Calculated properties

ThAu₂Al₂ in I4/mmm; PBEsol; volume: 20.0 Å³/atom
Ti₃TcC₂As₂ in P3m1; PBEsol; volume: 12.8 Å³/atom
SrCuScTe₃ in Cmcm; HSE06; calculated band gap: 0.91 eV
Rb₃Cu₃Sb₂ in R3̄m; HSE06; calculated least direct gap: 1.88 eV; density: 4.45 g/cm³; energy above competing phases: 1 meV/atom
CuScTe2 in P3m1; a calculation of effective masses (r2SCAN on HSE06's structure, without spin-orbit coupling); mean hole mass: 0.402 mₑ; density-of-states mass of the electrons: 2.078 mₑ; electron mass in the lightest direction: 0.66 mₑ; electron mass in the heaviest direction: 0.91 mₑ; electrons' distance to the next band at their edge: 1.17 eV; density-of-states mass of the holes: 0.987 mₑ
SrCu2GeSe4 in Ama2; HSE06; calculated least direct gap: 1.95 eV; density: 5.18 g/cm³; energy above competing phases: -12 meV/atom; vs expt.: density = 5.279 g/cm³ (orthorhombic, single crystal, from X-ray cell)
K₂Mg₂BiSb₂ in P4/nmm; r²SCAN; ratio of the second-greatest to the greatest of the three principal plasma energies: 1
TiTaZn in I4mm; r²SCAN; volume: 16.4 Å³/atom